Calculated properties

* hydrolysis of the Si–N bond in the silicon nitride cluster model Si(OH)3-N(SiH3)2 by water in aqueous solution, associative mechanism, in pure water, 3 extra water molecules treated explicitly: PBE0-D3(BJ)/SMD//B3LYP-D4 (remark: this method missed its lab check) G_rel of the reactant complex (RC) at 25 °C, with the infinitely separated reactants set to zero 3.8 kJ/mol, Gibbs energy change from the separated reactants to the first intermediate (adduct) at 25 °C 93.4 kJ/mol, ΔG(separated reactants → TS2) at 25 °C (H transfer) 94.8 kJ/mol, G(INT2, adduct) − G(separated reactants) at 25 °C 53.5 kJ/mol, free energy at 25 °C of the third activated complex (cleavage of the Si-N bond) with the separated reactants taken as zero 56.1 kJ/mol, relative free energy of the product complex (PC) at 25 °C, with the sum of the isolated reactants set to zero -14.4 kJ/mol
* aqueous cleavage of the Si-O bond of Si(OPO(OH)2)(OSiH3)2-OSiH3 (a cluster model of SiO2) by HF with H3O⁺, associative mechanism, 3 additional explicit waters, preformed etchant complex at 1 mol/L: r²SCAN-D4/SMD//B3LYP-D4 (remark: this method missed its lab check) G_rel of the reactant complex (RC) at 25 °C, with the infinitely separated reactants set to zero 2.0 kJ/mol, activation free energy ΔG‡ from the isolated reactants to TS1 at 25 °C (H transfer with formation of the Si-F bond) 40.8 kJ/mol, Gibbs energy change from the separated reactants to the first intermediate (adduct) at 25 °C 14.1 kJ/mol, ΔG(separated reactants → TS2) at 25 °C (H transfer) 26.4 kJ/mol, G(INT2, adduct) − G(separated reactants) at 25 °C 16.9 kJ/mol, free energy at 25 °C of the third activated complex (cleavage of the Si-O bond) with the separated reactants taken as zero 22.7 kJ/mol
* wet-etch step in which aqueous F⁻ breaks the Si-C bond of the SiCN cluster model Si(NH2)3-CH2SiH3, 3 added explicit waters, c(etchant) = 1 mol/L, along the associative path: ωB97M-V/SMD//B3LYP-D4 (remark: this method missed its lab check) G_rel of the reactant complex (RC) at 25 °C, with the infinitely separated reactants set to zero 28.6 kJ/mol, Gibbs free energy of the first transition state (Si-F bond formation) relative to the separated reactants at 25 °C 72.7 kJ/mol, G_rel of the intermediate (adduct, 25 °C, separated reactants as reference) 62.4 kJ/mol, ΔG‡(TS2) with respect to the separated reactants for Si–C scission with H transfer at 25 °C 144.9 kJ/mol, relative free energy of the product complex (PC) at 25 °C, with the sum of the isolated reactants set to zero -43.9 kJ/mol
* the aqueous cleavage of the In-O bond of [In(OH)3-OSi(OH)3]⁻ (a cluster model of a silicate of In) by F⁻, 3 further explicit waters, etchant at 1 mol/L, a path on which the metal first binds the new group: PBE0-D3(BJ)/SMD//B3LYP-D4 (remark: this method missed its lab check; continuum solvation is poor at so high a charge; includes the metal's uptake of water; the metal may hold too few waters; forms with a further bridge, which can be much lower, were left out) G_rel of the reactant complex (RC) at 25 °C, with the infinitely separated reactants set to zero 15.9 kJ/mol, Gibbs free energy of the first transition state (In-F bond formation) relative to the separated reactants at 25 °C 27.7 kJ/mol, ΔG of the first intermediate (bond unbroken, new non-aqua ligand on the metal) vs. separated reactants at 25 °C 11.0 kJ/mol, Gibbs energy ΔG at 25 °C of transition state 2 (2 hydrogen transfers) referenced to infinitely separated reactants 41.8 kJ/mol, relative Gibbs energy ΔG of INT2 (bond uncleaved, incoming non-water group bound to the metal, 25 °C, separated reactants as zero) 38.9 kJ/mol, free energy at 25 °C of the third activated complex (cleavage of the In-O bond) with the separated reactants taken as zero 41.9 kJ/mol
* silicon oxidation by aqueous H2O2 in the cluster approximation (Si-Si bond of SiF3-Si(SiH3)3), explicit solvation by 3 extra waters, 1 molar etchant, oxidation in more than one elementary step: PBE0-D3(BJ)/SMD//B3LYP-D4 (remark: this method missed its lab check) G_rel of the reactant complex (RC) at 25 °C, with the infinitely separated reactants set to zero 33.9 kJ/mol, activation free energy ΔG‡ from the isolated reactants to TS1 at 25 °C (H transfer with formation of the Si-O bond) 31.6 kJ/mol, G_rel of the intermediate (adduct, 25 °C, separated reactants as reference) 26.8 kJ/mol, free energy of the second transition state (Si–O bond forming, Si–Si and O–O bonds breaking, hydrogen transfer) with respect to the isolated reactants at 25 °C 42.2 kJ/mol, relative free energy of the product complex (PC) at 25 °C, with the sum of the isolated reactants set to zero -469.9 kJ/mol
* reaction SiF3-OSiH3 + HF + HCl (aq, Si-O cleavage, SiO2 cluster model), associative mechanism, 3 additional explicit waters, preformed etchant complex at 1 mol/L: PBE0-D3(BJ)/SMD//B3LYP-D4 (remark: this method missed its lab check) G_rel of the reactant complex (RC) at 25 °C, with the infinitely separated reactants set to zero 25.8 kJ/mol, activation free energy ΔG‡ from the isolated reactants to TS1 at 25 °C (H transfer with formation of the Si-F bond) 41.0 kJ/mol, Gibbs energy change from the separated reactants to the first intermediate (adduct) at 25 °C 30.0 kJ/mol, G(INT2, adduct) − G(separated reactants) at 25 °C 38.2 kJ/mol, G(INT3, adduct) − G(separated reactants) at 25 °C 26.5 kJ/mol, free-energy change at 25 °C on going from the separated reactants to the fourth transition state (in which Si–O breaks and H is transferred) 47.9 kJ/mol
* H3PO4-mediated hydrolytic Ge–Ge scission of GeH2(GeH3)-GeH3, a cluster model for germanium, in water, extra explicit H2O: 3, etchant: 1 mol/L, pathway: direct, no adduct: ωB97M-V/C-PCM//B3LYP-D4 (remark: this method missed its lab check) G_rel of the reactant complex (RC) at 25 °C, with the infinitely separated reactants set to zero 41.9 kJ/mol, ΔG(TS1) vs. separated reactants (Ge-O forms, Ge-Ge breaks, 25 °C) 190.7 kJ/mol, ΔG(INT) relative to isolated reactants (bond cleaved, new group on central atom, T = 25 °C) 172.9 kJ/mol, relative free energy of the product complex (PC) at 25 °C, with the sum of the isolated reactants set to zero 62.2 kJ/mol
* the aqueous oxidation of the Ge-Ge bond of GeHF2-GeH3 (a cluster model of germanium) by H2O2, 3 further explicit waters, etchant at 1 mol/L, multistep oxidation: PBE0-D3(BJ)/SMD//B3LYP-D4 (remark: this method missed its lab check) G_rel of the reactant complex (RC) at 25 °C, with the infinitely separated reactants set to zero 25.3 kJ/mol, free energy of TS1 with respect to the isolated reactants at 25 °C (Ge–O formation with 2 H transfers) 56.2 kJ/mol, G_rel of the intermediate (adduct, 25 °C, separated reactants as reference) 44.5 kJ/mol, free energy of the second transition state (Ge–O bond forming, Ge–Ge and O–O bonds breaking, hydrogen transfer) with respect to the isolated reactants at 25 °C 104.5 kJ/mol, relative free energy of the product complex (PC) at 25 °C, with the sum of the isolated reactants set to zero -338.7 kJ/mol
* Ge–H bond-breaking reaction between HF and the Ge(GeH3)(OH)2–H cluster model of Ge in water, 3 added explicit waters, c(etchant) = 1 mol/L, along the associative path: ωB97M-V/C-PCM//B3LYP-D4 (remark: this method missed its lab check) G_rel of the reactant complex (RC) at 25 °C, with the infinitely separated reactants set to zero 21.9 kJ/mol, G_rel of the intermediate (adduct, 25 °C, separated reactants as reference) 60.7 kJ/mol, Gibbs free energy of TS2 (Ge–H bond cleavage with H transfer) relative to the separated reactants at 25 °C 113.7 kJ/mol, relative free energy of the product complex (PC) at 25 °C, with the sum of the isolated reactants set to zero -19.9 kJ/mol
* the aqueous cleavage of the In-O bond of In(OH)2(H2O)-OZn(OH)(H2O)2 (a cluster model of an oxide of In, Ga, Zn or Sn, such as IGZO or ITO) by water, 3 further explicit waters, in pure water, hydrolysis: ωB97M-V/C-PCM//B3LYP-D4 (remark: this method missed its lab check; includes the metal's uptake of water; the metal may hold too few waters; forms with a further bridge, which can be much lower, were left out) G_rel of the reactant complex (RC) at 25 °C, with the infinitely separated reactants set to zero -26.3 kJ/mol, ΔGTS relative to the free reactants for In–O bond scission at 25 °C 21.4 kJ/mol, relative free energy of the product complex (PC) at 25 °C, with the sum of the isolated reactants set to zero 8.7 kJ/mol
* aqueous cleavage of the Si-N bond of SiF3-NHSiH3 (a cluster model of silicon nitride) by NH2OH (by its O), 3 added explicit waters, c(etchant) = 1 mol/L, along the associative path: PBE0-D3(BJ)/SMD//B3LYP-D4 (remark: this method missed its lab check) G_rel of the reactant complex (RC) at 25 °C, with the infinitely separated reactants set to zero 24.3 kJ/mol, Gibbs energy change from the separated reactants to the first intermediate (adduct) at 25 °C 19.4 kJ/mol, ΔG(separated reactants → TS2) at 25 °C (H transfer) 24.1 kJ/mol, G(INT2, adduct) − G(separated reactants) at 25 °C -15.9 kJ/mol, free-energy change at 25 °C on going from the isolated reactants to the third transition state (formation of the Si-O bond) 26.3 kJ/mol, G(INT3, adduct) − G(separated reactants) at 25 °C 14.6 kJ/mol
* Ge–Si oxidation by HO2⁻(aq) in SiGe modeled as the Ge(GeH3)(SiH3)(OH)-SiH3 cluster, explicit solvation by 3 extra waters, 1 molar etchant, oxidation in more than one elementary step: PBE0-D3(BJ)/SMD//B3LYP-D4 (remark: this method missed its lab check) G_rel of the reactant complex (RC) at 25 °C, with the infinitely separated reactants set to zero 4.3 kJ/mol, Gibbs free energy of the first transition state (Si-O bond formation) relative to the separated reactants at 25 °C 24.3 kJ/mol, Gibbs free energy of the first intermediate (bond intact) relative to the separated reactants at 25 °C 7.1 kJ/mol, G(TS2) − G(separated reactants) for the Ge–Si bond-breaking step at 25 °C 32.6 kJ/mol, ΔG of IM2 relative to isolated reactants at 25 °C (bond broken, vacated site empty) 0.5 kJ/mol, Gibbs energy of the third transition state relative to the separated reactants (Ge-O forms and O-O breaks, 25 °C) 39.5 kJ/mol
* Ga-As bond breaking by H2O in the water-solvated Ga(OH)2(H2O)-AsH2 cluster model of GaAs, hydrolytic cleavage in neat water with 4 additional explicit waters: r²SCAN-D4/SMD//B3LYP-D4 (remark: this method missed its lab check; includes the metal's uptake of water; the metal may hold too few waters) G_rel of the reactant complex (RC) at 25 °C, with the infinitely separated reactants set to zero -18.3 kJ/mol, Gibbs energy at 25 °C of the hydrogen-transfer transition state TS1 with respect to the infinitely separated reactants 51.0 kJ/mol, relative Gibbs free energy of the intermediate at 25 °C (bond not yet cleaved, nothing new on the metal centre apart from water, separated reactants = 0) 25.3 kJ/mol, relative free energy of the product complex (PC) at 25 °C, with the sum of the isolated reactants set to zero -2.4 kJ/mol
* aqueous cleavage of the Zn-O bond of Zn(OH)(H2O)2-OZn(OH)(H2O)2 (a cluster model of an oxide of In, Ga, Zn or Sn, such as IGZO or ITO) by acid hydrolysis with H3O⁺, microsolvated by 3 additional H2O, c(etchant) = 1 mol/L, bond hydrolysis: LC-ωPBE-D3(BJ)/SMD//B3LYP-D4 (remark: this method missed its lab check; a structure keeps a stray imaginary mode; includes the metal's uptake of water; the metal may hold too few waters; forms with a further bridge, which can be much lower, were left out) G_rel of the reactant complex (RC) at 25 °C, with the infinitely separated reactants set to zero -43.9 kJ/mol
* aqueous etch step in which H2O cleaves the Ge-Ge bond of GeH(SiH3)2-GeH3 (cluster model of SiGe), in neat water with 3 additional explicit waters, direct route without adduct formation: PBE0-D3(BJ)/SMD//B3LYP-D4 (remark: this method missed its lab check) G_rel of the reactant complex (RC) at 25 °C, with the infinitely separated reactants set to zero 19.2 kJ/mol, ΔG(TS1) vs. separated reactants (Ge-O forms, Ge-Ge breaks, 25 °C) 184.9 kJ/mol, ΔG(INT) relative to isolated reactants (bond cleaved, new group on central atom, T = 25 °C) 173.7 kJ/mol, relative free energy of the product complex (PC) at 25 °C, with the sum of the isolated reactants set to zero 58.0 kJ/mol
* aqueous oxidation of the Si-H bond of Si(OSiH3)3-H (a cluster model of silicon's native oxide) by peracetic acid with HF, multi-step oxidation pathway, 3 extra explicit waters, 1 mol L⁻¹ pre-associated etchant: r²SCAN-D4/SMD//B3LYP-D4 (remark: this method missed its lab check) G_rel of the reactant complex (RC) at 25 °C, with the infinitely separated reactants set to zero 32.4 kJ/mol, G_rel of the intermediate (adduct, 25 °C, separated reactants as reference) 62.0 kJ/mol, Gibbs energy of the second transition state relative to the separated reactants (H-O forms, Si-H breaks, O-O breaks and 2 H transfers, 25 °C) 65.2 kJ/mol, relative free energy of the product complex (PC) at 25 °C, with the sum of the isolated reactants set to zero -427.8 kJ/mol
* aqueous cleavage of the Si-O bond of Si(CH3)3-OSi(OH)3 (a cluster model of a silylated oxide or low-k film) by water (helped by NH4⁺), extra explicit H2O: 3, etchant: 1 mol/L, pathway: direct, no adduct: ωB97M-V/C-PCM//B3LYP-D4 (remark: this method missed its lab check) G_rel of the reactant complex (RC) at 25 °C, with the infinitely separated reactants set to zero 27.1 kJ/mol, ΔG‡ relative to separated reactants (Si-O forming, Si-O breaking, 2 H transfers, 25 °C) 137.2 kJ/mol, relative free energy of the product complex (PC) at 25 °C, with the sum of the isolated reactants set to zero 36.7 kJ/mol
* B(OH)2-OSi(OH)3 + HF reaction in water (B–O cleavage, borosilicate glass cluster model), 3 added explicit waters, c(etchant) = 1 mol/L, along the associative path: PBE0-D3(BJ)/SMD//B3LYP-D4 (remark: this method missed its lab check) G_rel of the reactant complex (RC) at 25 °C, with the infinitely separated reactants set to zero 11.0 kJ/mol, activation free energy ΔG‡ from the isolated reactants to TS1 at 25 °C (H transfer with formation of the B-F bond) 47.3 kJ/mol, Gibbs energy change from the separated reactants to the first intermediate (adduct) at 25 °C 16.9 kJ/mol, G(INT2, adduct) − G(separated reactants) at 25 °C 29.2 kJ/mol, free energy at 25 °C of the third activated complex (cleavage of the B-O bond) with the separated reactants taken as zero 42.5 kJ/mol, relative free energy of the product complex (PC) at 25 °C, with the sum of the isolated reactants set to zero 10.1 kJ/mol
* GeH2(OH)-SGeH3 + H2O2 reaction in water (Ge–S bond oxidation, cluster model of GeS2), explicit solvation by 3 extra waters, 1 molar etchant, oxidation in more than one elementary step: r²SCAN-D4/SMD//B3LYP-D4 (remark: this method missed its lab check) G_rel of the reactant complex (RC) at 25 °C, with the infinitely separated reactants set to zero 19.0 kJ/mol, Gibbs energy of the first transition state relative to the separated reactants (S-O forms, O-O breaks and 2 H transfers, 25 °C) 90.2 kJ/mol, Gibbs energy of the first intermediate relative to the separated reactants (with the bond whole after the oxidant has split, 25 °C) -85.9 kJ/mol, Gibbs energy ΔG at 25 °C of transition state 2 (2 hydrogen transfers) referenced to infinitely separated reactants -93.2 kJ/mol, Gibbs energy of the second intermediate relative to the separated reactants (with the bond whole after the oxidant has split, 25 °C) -122.2 kJ/mol, Gibbs energy of the third intermediate relative to the separated reactants (adduct after the oxidant has split, 25 °C) -112.2 kJ/mol
* the aqueous cleavage of the Ge-O bond of Ge(OH)2F-OGe(OH)3 (a cluster model of GeO2) by HCl, 3 further explicit waters, etchant at 1 mol/L, its parts already together, associative path: ωB97M-V/C-PCM//B3LYP-D4 (remark: this method missed its lab check) G_rel of the reactant complex (RC) at 25 °C, with the infinitely separated reactants set to zero 18.0 kJ/mol, Gibbs free energy of the first transition state (Ge-Cl bond formation) relative to the separated reactants at 25 °C 17.5 kJ/mol, Gibbs energy change from the separated reactants to the first intermediate (adduct) at 25 °C 3.4 kJ/mol, ΔG(separated reactants → TS2) at 25 °C (H transfer) 8.5 kJ/mol, G(INT2, adduct) − G(separated reactants) at 25 °C 0.9 kJ/mol, free energy at 25 °C of the third activated complex (cleavage of the Ge-O bond) with the separated reactants taken as zero 23.4 kJ/mol
* the aqueous cleavage of the Si-O bond of Si((CH2)3NH2)(OH)2-OSiH3 (a cluster model of a low-k film or a silane's monolayer) by HF2⁻, 3 further explicit waters, etchant at 1 mol/L, associative path: r²SCAN-D4/SMD//B3LYP-D4 (remark: this method missed its lab check) G_rel of the reactant complex (RC) at 25 °C, with the infinitely separated reactants set to zero -15.5 kJ/mol, Gibbs free energy of the first transition state (Si-F bond formation) relative to the separated reactants at 25 °C 26.3 kJ/mol, G_rel of the intermediate (adduct, 25 °C, separated reactants as reference) 13.7 kJ/mol, G(TS2) − G(separated reactants) for the Si–O bond-breaking step at 25 °C 37.7 kJ/mol, relative free energy of the product complex (PC) at 25 °C, with the sum of the isolated reactants set to zero -1.2 kJ/mol
* Si–N scission of a water-solvated silicon nitride cluster (SiH(OH)2-NHSiH3) by HF in combination with the H3O⁺ cation, associative mechanism, 3 additional explicit waters, preformed etchant complex at 1 mol/L: PBE0-D3(BJ)/SMD//B3LYP-D4 (remark: this method missed its lab check) G_rel of the reactant complex (RC) at 25 °C, with the infinitely separated reactants set to zero 16.3 kJ/mol, activation free energy ΔG‡ from the isolated reactants to TS1 at 25 °C (H transfer with formation of the Si-F bond) 28.5 kJ/mol, G_rel of the intermediate (adduct, 25 °C, separated reactants as reference) -25.4 kJ/mol, G(TS2) − G(separated reactants) for the Si–N bond-breaking step at 25 °C -15.5 kJ/mol, relative free energy of the product complex (PC) at 25 °C, with the sum of the isolated reactants set to zero -64.6 kJ/mol
* H3PO4-induced Si–O bond scission in Si(CH3)2F–OSiH3 (low-k OSG cluster model) in water, 3 added explicit waters, c(etchant) = 1 mol/L, along the associative path: r²SCAN-D4/SMD//B3LYP-D4 (remark: this method missed its lab check) G_rel of the reactant complex (RC) at 25 °C, with the infinitely separated reactants set to zero 25.4 kJ/mol, G_rel of the intermediate (adduct, 25 °C, separated reactants as reference) 75.6 kJ/mol, Gibbs free energy ΔG at 25 °C of the second transition state, involving cleavage of the Si–O bond and 3 hydrogen transfers, referenced to infinitely separated reactants 78.4 kJ/mol, relative free energy of the product complex (PC) at 25 °C, with the sum of the isolated reactants set to zero 17.4 kJ/mol
* the aqueous cleavage of the In-O bond of In(OH)2(H2O)-OZn(OH)(H2O)2 (a cluster model of an oxide of In, Ga, Zn or Sn, such as IGZO or ITO) by HF2⁻, 3 further explicit waters, etchant at 1 mol/L, a path on which the metal first binds the new group: r²SCAN-D4/SMD//B3LYP-D4 (remark: this method missed its lab check; includes the metal's uptake of water; the metal may hold too few waters; forms with a further bridge, which can be much lower, were left out) G_rel of the reactant complex (RC) at 25 °C, with the infinitely separated reactants set to zero -32.4 kJ/mol, Gibbs free energy of the first transition state (In-F bond formation) relative to the separated reactants at 25 °C -10.8 kJ/mol, ΔG of the first intermediate (bond unbroken, new non-aqua ligand on the metal) vs. separated reactants at 25 °C -49.5 kJ/mol, ΔG of TS2 vs. separated reactants (In–F formation, 25 °C) -27.7 kJ/mol, relative Gibbs energy ΔG of INT2 (bond uncleaved, incoming non-water group bound to the metal, 25 °C, separated reactants as zero) -61.5 kJ/mol, Gibbs free energy of TS3 (2 H transfers) relative to the separated reactants at 25 °C -39.1 kJ/mol
* aqueous cleavage of the Ge-S bond of Ge(OH)3-SGeH3 (a cluster model of sulfur-passivated germanium) by water, associative mechanism, in pure water, 3 extra water molecules treated explicitly: r²SCAN-D4/SMD//B3LYP-D4 (remark: this method missed its lab check) G_rel of the reactant complex (RC) at 25 °C, with the infinitely separated reactants set to zero 8.1 kJ/mol, free energy of TS1 with respect to the isolated reactants at 25 °C (Ge–O formation with 2 H transfers) 50.6 kJ/mol, G_rel of the intermediate (adduct, 25 °C, separated reactants as reference) 53.8 kJ/mol, G(TS2) − G(separated reactants) for the Ge–S bond-breaking step at 25 °C 75.8 kJ/mol, relative free energy of the product complex (PC) at 25 °C, with the sum of the isolated reactants set to zero 27.9 kJ/mol
* H2PO4⁻-assisted Si–O hydrolysis step in the aqueous etching of SiO2 (modeled by the Si(OH)3-OSi(OH)3 cluster), 3 added explicit waters, c(etchant) = 1 mol/L, along the associative path: LC-ωPBE-D3(BJ)/SMD//B3LYP-D4 (remark: this method missed its lab check) G_rel of the reactant complex (RC) at 25 °C, with the infinitely separated reactants set to zero -15.3 kJ/mol, activation free energy ΔG‡ from the isolated reactants to TS1 at 25 °C (H transfer with formation of the Si-O bond) 47.4 kJ/mol, G_rel of the intermediate (adduct, 25 °C, separated reactants as reference) 42.2 kJ/mol, ΔG(TS2, Si–O cleavage + H transfer) vs. separated reactants at 25 °C 49.3 kJ/mol, relative free energy of the product complex (PC) at 25 °C, with the sum of the isolated reactants set to zero 1.7 kJ/mol
* Ge(SiH3)3-H + H2O2 reaction (aqueous Ge-H oxidation, cluster model of SiGe), single-step oxidation in 1 M etchant, 3 extra water molecules treated explicitly: ωB97M-V/C-PCM//B3LYP-D4 (remark: this method missed its lab check) G_rel of the reactant complex (RC) at 25 °C, with the infinitely separated reactants set to zero 39.0 kJ/mol, relative free energy of the product complex (PC) at 25 °C, with the sum of the isolated reactants set to zero -322.0 kJ/mol
* aqueous cleavage of the Si-H bond of Si-H at a corner of a ten-atom cage cut from silicon and capped with H, as on a (111) face (a cluster model of silicon) by HF, extra explicit H2O: 3, etchant: 1 mol/L, pathway: direct, no adduct: ωB97M-V/C-PCM//B3LYP-D4 (remark: this method missed its lab check) G_rel of the reactant complex (RC) at 25 °C, with the infinitely separated reactants set to zero 37.8 kJ/mol, Gibbs energy of the activated complex minus that of the isolated reactants at 25 °C (Si–F formation and Si–H rupture with 3-fold hydrogen transfer) 135.3 kJ/mol, relative free energy of the product complex (PC) at 25 °C, with the sum of the isolated reactants set to zero -15.4 kJ/mol
* wet-etch step in which HCl in water breaks the In-P bond of the InP cluster model InCl2(H2O)-PH2, pathway with the new ligand coordinating to the metal first, 3 additional explicit waters, preformed etchant complex at 1 mol/L: r²SCAN-D4/SMD//B3LYP-D4 (remark: this method missed its lab check; includes the metal's uptake of water; the metal may hold too few waters) G_rel of the reactant complex (RC) at 25 °C, with the infinitely separated reactants set to zero 14.7 kJ/mol, Gibbs free energy of the first transition state (In-Cl bond formation) relative to the separated reactants at 25 °C 22.8 kJ/mol, ΔG of the first intermediate (bond unbroken, new non-aqua ligand on the metal) vs. separated reactants at 25 °C -17.4 kJ/mol, ΔG(separated reactants → TS2) at 25 °C (H transfer) 23.1 kJ/mol, relative Gibbs energy ΔG of INT2 (bond uncleaved, incoming non-water group bound to the metal, 25 °C, separated reactants as zero) -24.6 kJ/mol, free energy at 25 °C of the third activated complex (cleavage of the In-P bond) with the separated reactants taken as zero -6.1 kJ/mol
* reaction of the silicon oxynitride model cluster Si(NHSiH3)2(OH)-OSiH3 with aqueous OH⁻ to break the Si–O bond, 3 added explicit waters, c(etchant) = 1 mol/L, along the associative path: LC-ωPBE-D3(BJ)/SMD//B3LYP-D4 (remark: this method missed its lab check) G_rel of the reactant complex (RC) at 25 °C, with the infinitely separated reactants set to zero 3.9 kJ/mol, Gibbs free energy of the first transition state (Si-O bond formation) relative to the separated reactants at 25 °C 45.8 kJ/mol, G_rel of the intermediate (adduct, 25 °C, separated reactants as reference) 7.7 kJ/mol, G(TS2) − G(separated reactants) for the Si–O bond-breaking step at 25 °C 44.0 kJ/mol, relative free energy of the product complex (PC) at 25 °C, with the sum of the isolated reactants set to zero 0.7 kJ/mol
* wet-etch step in which aqueous F⁻ breaks the Si-N bond of the SiBN cluster model Si(NH2)3-NHBH2, 3 added explicit waters, c(etchant) = 1 mol/L, along the associative path: r²SCAN-D4/SMD//B3LYP-D4 (remark: this method missed its lab check) G_rel of the reactant complex (RC) at 25 °C, with the infinitely separated reactants set to zero 19.3 kJ/mol, Gibbs free energy of the first transition state (Si-F bond formation) relative to the separated reactants at 25 °C 62.5 kJ/mol, G_rel of the intermediate (adduct, 25 °C, separated reactants as reference) 31.2 kJ/mol, ΔG(TS2, Si–N cleavage + H transfer) vs. separated reactants at 25 °C 98.9 kJ/mol, relative free energy of the product complex (PC) at 25 °C, with the sum of the isolated reactants set to zero -23.2 kJ/mol
* the aqueous cleavage of the Al-F bond of AlF2(H2O)3-F by HF, 3 further explicit waters, etchant at 1 mol/L, a path on which the metal first binds the new group: ωB97M-V/SMD//B3LYP-D4 (remark: this method missed its lab check) G_rel of the reactant complex (RC) at 25 °C, with the infinitely separated reactants set to zero -1.9 kJ/mol, activation free energy ΔG‡ from the isolated reactants to TS1 at 25 °C (H transfer with formation of the Al-F bond) 23.9 kJ/mol, free energy at 25 °C of the intermediate with the bond unbroken and a new non-aqua ligand on the metal centre, relative to the isolated reactants -4.6 kJ/mol, ΔG(TS2, Al–F cleavage + H transfer) vs. separated reactants at 25 °C 24.1 kJ/mol, relative free energy of the product complex (PC) at 25 °C, with the sum of the isolated reactants set to zero 8.6 kJ/mol